{"formula": "VWO5", "sg": "Pmma, #51", "xc": "DFT (PBE)", "heat of formation [eV/atom]": -2.12}
{"formula": "InGaZnO4", "sg": "R3m, #160", "case": "-2.4% uniaxial strain along [0001]", "xc": "DFT (PBEsol)", "remark": "doubtful: the differences between the cells may be largely numerical noise or rounding", "reciprocal of the direction-averaged inverse hole effective mass [m0]": 1.043}